HfCl4 on unpassivated, bare Mo(110), coverage 0.89 per nm², intact; vdW-DF2 (remark: the same calculation in r2SCAN+rVV10 missed its lab check); adsorption energy, negative when adsorption is favourable -1.64 eV
bare Rh(111), C atom (in C5O5W; bonded to O and W, and to 3 Rh of the surface) of the adsorbed product of the step W(CO)5* → W(CO)4* + CO* (earlier: W(CO)6 dissociates at its bond to CO), coverage 1.01 per nm²; RPBE ΔSCF on r2SCAN+rVV10 geometries (remark: its lab check passed, but had no case like this; the product may have lower forms); C 1s BE (vs. EF, one-point calibration to experiment) 285.24 eV
Si, Ge substitutional paired with a N substitutional, charge 0, spin 1/2, about C3v symmetry; r2SCAN on HSE06 geometries (remark: sensitive to the k-mesh); total spin population on the Ge atoms 0.48 electrons; total spin population on the N atoms 0.07 electrons; total spin population on the Si atoms 0.44 electrons
bare Cu(111) following chlorine adsorption, 18.2 × 10¹⁴ cm⁻² Cl added, 0.66 nm² cell; RPBE//r2SCAN+rVV10 (remark: a rebuilt layer, which a real surface needn't reach; r2SCAN+rVV10 missed its lab check on level shifts; r2SCAN+rVV10's magnetism here may be an artefact); work function 5.68 eV; modification-induced work function change, ΔΦ 1.02 eV
monoclinic InGaZnO4 (space group P2/m, no. 10), substitutional Hf impurity at the In site paired with an O interstitial, Ga and Zn ordered in rows, charge -1, on the O site with 1 Zn at 1.98 Å and 3 In at 2.15 to 2.17 Å and the In site with 6 O at 2.15 to 2.21 Å; r²SCAN (remark: such values missed their lab check); initial-state ΔBE(O 1s) vs. defect-free crystal (single atom at r = 3.6 Å from defect center) -0.50 eV; O 1s core-electron binding energy shift ΔCEBE referenced to defect-free bulk (initial-state model, mean of 2 atoms at a distance of 3.7 Å from the defect centre) -0.66 eV
amorphous HfO2 between TiN(001) electrodes with 5.2 more O per nm², Hf atom (bonded to 5 O at 1.88 to 2.15 Å; bonded to the added O; 3.4 Å into the amorphous HfO2 from the electrode's outer plane) at interstitial O (4.3 Å into the amorphous HfO2 from the electrode's outer plane) in a stack; r2SCAN ΔSCF (remark: atoms' shifts narrowly missed their lab check; one small model of the interface; the stack has a lower, rebuilt form; includes a wider rearrangement of the stack; atoms move off their sites; the oxide's binding energies are probably too high); Hf 4f BE shift vs. HfF4(g) (solid from EF, gas from E_vac) -9.41 eV
interstitial hydrogen in the subsurface region of stepped Ru(10-15), 1.0 H atoms/nm², most stable site up to 2.15 Å deep; rev-vdW-DF2 (remark: this method missed its lab check on pure metals); dissolution energy of hydrogen (reference: 0.5 H2 gas, negative means exothermic) 0.36 eV; energy referenced to hydrogen adsorbed on the surface 1.02 eV
H at an interstitial site in amorphous In-Ga-Zn oxide (In:Ga:Zn = 2:1:2 at. ratio), 161-atom sample no. 2; r²SCAN (remark: a learned potential made the glass; not checked against measurements; the RPA puts such levels lower in energy); conduction band minimum minus the (+1/-1) transition level from the lowest formation energy over sites in each charge state (only the hydride included for -1) -1.15 eV; Ec − E(+1/-1), lowest-energy site for each charge state -1.01 eV
gaseous SiH(OH)2, name: hydridodihydroxosilicon; ωB97M-V without VV10//ωB97X-D3(BJ); permanent dipole moment (PDM) 1.78 D
monoclinic HfO2 (space group P21/c, no. 14), substitutional P impurity at the O site, on the O site with 3 Hf neighbours at a mean 2.08 Å, net spin 0 μB at charge +3 and 1 μB at charge +2, in a metastable form at charge +3; r²SCAN (remark: it has rearranged away from the named sites; one charge is never the lowest (negative U); such values missed their lab check); structural relaxation energy of the q = +3 state from the atomic positions of the q = +2 state 1.84 eV; structural relaxation energy of the q = +2 state from the atomic positions of the q = +3 state 1.49 eV
gallium zinc oxide (amorphous, 5 Ga per 1 Zn), Ga atom (bonded to 5 O; 3.45 Å from the defect) at interstitial H (charge -1; as a hydroxyl; nearest metals Ga at 2.6 Å, Zn at 2.7 Å, Ga at 3.1 Å, Ga at 3.2 Å and Ga at 3.3 Å); HSE06 on r2SCAN geometries (remark: such values missed their lab check; a learned potential made the glass; metals trap two of the electrons, and in HSE06 such forms are almost never as stable as charge +1; includes a lasting rearrangement of the glass); NQCC C_Q for Ga-71 -12.5 MHz
thermal atomic layer deposition of iridium on Ir(111) from the CpIr(CO)₂ precursor and O2 co-reactant, doses: 10 Pa for 2 s then 100 Pa for 10 s, with 5 s purges; a mean-field microkinetic model on RPBE//rev-vdW-DF2 (worse than guessing on published processes) (remark: this model missed its lab check; the precursor already loosens a ligand as it lands; the model has no sink for the precursor's carbon, so any that stays limits growth; etching, with solid C favoured; that may be false, as this functional puts deposition too far uphill; etching may be this functional's error); net Ir loading per cycle at T = 100 °C -40 atoms/nm²; net Ir loading per cycle at T = 200 °C -1300 atoms/nm²; net Ir loading per cycle at T = 300 °C -12000 atoms/nm²
gaseous VO2Cl, name: chlorodioxovanadium; CCSD(T)//ωB97X-D3(BJ) (remark: not checked against measurements; a large triples correction); vertical EA 2.41 eV; vertical detachment energy of the anion 2.95 eV
gas-phase reaction PH2(iPr) → PH2 + iPr; PBE0-D3(BJ); d(P-C) to the leaving ligand in the reactant 1.862 Å; total Wiberg-Mayer bond index to the leaving ligand 0.97; reciprocal of the compliance constant of the bond that breaks 260 N/m; QTAIM charge of the leaving ligand in the reactant -0.42 e; bond snapping energy (electronic, unrelaxed fragments) 323 kJ/mol
bare W(110), reaction C2H5S* → C2H4 + SH* at a full inhibitor layer of diethyl sulfide (bound by Et2S → C2H5S* + C2H5*; 2.7 per nm²), 1.48 nm² cell; transition-state theory on rev-vdW-DF2//r2SCAN+rVV10 (remark: r2SCAN+rVV10 missed its lab check on layers' densities and losses; a higher saddle may lie on the way; the loss may only thin the layer; with estimated vibrations); log10 of the net rate per site in s⁻¹ at 150 °C, for this reaction in the absence of competing ones -2.7; log10 of the net rate per site in s⁻¹ at 250 °C, for this reaction in the absence of competing ones 0.4; log10 of the net rate per site in s⁻¹ at 350 °C, for this reaction in the absence of competing ones 2.5; log10 of the net rate per site in s⁻¹ at 450 °C, for this reaction in the absence of competing ones 4.0
loss of one H atom from adsorbed CH3C(CH3)C(CH3)CH3 to the surface, forming CH3C(CH2)C(CH3)CH3* and H*, on Al-terminated RuAl(100); harmonic transition-state theory on RPBE//rev-vdW-DF2 (remark: the reactant is unbound in this method, so this means little); base-10 logarithm of the forward reaction rate constant in s⁻¹ at 200 °C 3.5; base-10 logarithm of the forward reaction rate constant in s⁻¹ at 300 °C 5.1; base-10 logarithm of the forward reaction rate constant in s⁻¹ at 400 °C 6.3